When VNiPtSi$_3$ in I2$_1$2$_1$2$_1$ is calculated with DFT (r2SCAN), the density is 7.348 g/cm^3, the mean nearest-neighbour (NN) spacing is 2.379 Å, the unit cell dimension a is 5.562 Å, the unit cell dimension b is 5.629 Å, the c is 11.23 Å and the average distance from Ni to its 8 nearest neighbors is 2.367 Å.

When ordered PbSnMg$_{0.5}$Cd$_{0.5}$Se$_3$ in C2 is calculated with hybrid DFT (HSE06), the density is 6.643 g/cm^3, the mean nearest-neighbour (NN) spacing is 2.851 Å, the unit cell dimension a is 7.315 Å, the unit cell dimension b is 12.61 Å, the c is 7.317 Å and the conventional-cell β is 110.8 deg.

When NbV$_3$Cr$_2$Co$_2$ in I4mm is calculated with DFT (r2SCAN) (remark: doubtful), the density is 7.537 g/cm^3, the mean nearest-neighbour (NN) spacing is 2.528 Å, the unit cell dimension a is 4.197 Å, the c is 11.70 Å, the average distance from V to its 14 nearest neighbors is 2.721 Å and the average distance from Nb to its 14 nearest neighbors is 2.748 Å.

When La2Pd2AlGa3Ge2 in C2 is calculated with DFT (r2SCAN), the density is 7.382 g/cm^3, the mean nearest-neighbour (NN) spacing is 2.665 Å, the unit cell dimension a is 6.059 Å, the unit cell dimension b is 10.73 Å, the c is 6.035 Å and the conventional-cell β is 91.81 deg.

We ran DFT (PBEsol) on ordered HgTe$_{0.5}$S$_{0.5}$ in P1 and found that its density is 8.693 g/cm^3, its mean nearest-neighbour (NN) spacing is 2.542 Å, its unit cell dimension a is 4.393 Å, its unit cell dimension b is 7.488 Å, its c is 10.61 Å and its average distance from Te to its 4 nearest neighbors is 2.913 Å.

We ran DFT (r2SCAN) on ordered CdSe$_{0.25}$S$_{0.75}$ in Amm2 and found that its density is 4.933 g/cm^3, its mean nearest-neighbour (NN) spacing is 2.560 Å, its unit cell dimension a is 4.207 Å, its unit cell dimension b is 8.415 Å, its c is 11.88 Å and its average distance from S to its 4 nearest neighbors is 2.557 Å.

When Sr$_3$Au$_2$Sn$_3$Pb in Cm is calculated with DFT (PBEsol), the density is 7.949 g/cm^3, the mean nearest-neighbour (NN) spacing is 2.933 Å, the unit cell dimension a is 11.57 Å, the unit cell dimension b is 4.871 Å, the c is 9.378 Å and the conventional-cell β is 105.4 deg.

When Mg2ZnCd3SeSTe4 in Cm is calculated with DFT (r2SCAN), the density is 4.876 g/cm^3, the mean nearest-neighbour (NN) spacing is 2.631 Å, the unit cell dimension a is 19.09 Å, the unit cell dimension b is 4.431 Å, the c is 8.881 Å and the conventional-cell β is 103.4 deg.